{"compound": "2H-WSe2", "space_group": "P63/mmc", "system": "+2% biaxial strain in the (0001) plane", "method": "r²SCAN+rVV10", "energy relative to the unstrained cell [meV/atom]": 11.51, "mean in-plane stress, positive in tension [GPa]": 4.440}
{"compound": "Ca1 Cu5", "space_group": "P6/mmm", "method": "DFT-PBEsol", "density of states within about 0.2 eV of the Fermi level [states/eV per atom]": 0.428}
{"compound": "ordered Sn0.25Ge0.25Si0.5O2", "space_group": "P3", "method": "PBEsol+D3(BJ)", "mean electron effective mass [electron masses]": 0.71}
{"compound": "α-CsReO4", "method": "DFT-PBEsol", "volume [Å³ per atom]": 21.3}
{"compound": "MgGe2O3", "space_group": "P4mm", "method": "HSE06@PBE", "calculated smallest direct gap [eV]": 2.349}
{"compound": "Li2TaPO6", "space_group": "R3", "method": "MACE-MPA-0 (machine-learned potential)", "elastic constant C44 [GPa]": 135.5, "Poisson's ratio (Hill average)": 0.194, "longitudinal speed of sound in a polycrystal [km/s]": 7.399, "transverse speed of sound in a polycrystal [km/s]": 4.557, "elastic Debye temperature [K]": 714.5}
{"compound": "trigonal Te", "space_group": "P3_221", "method": "DFT-PBEsol", "lattice constant a [Å]": 4.297, "lattice constant c [Å]": 5.951, "density [g/cm³]": 6.680, "mean distance to the nearest neighbour [Å]": 2.903, "shortest distance from Te to its first shell of neighbours [Å]": 2.903, "longest distance from Te to its first shell of neighbours [Å]": 2.903, "experiment": "a = 4.46, c = 5.93 Å (A8), density 6.24 g/cm³ (hexagonal-rhombohedral, metallic)"}
{"compound": "ordered Ba0.5Sr0.5ZrO3", "space_group": "Pmm2", "method": "DFT-PBE", "calculated smallest direct gap [eV]": 3.534}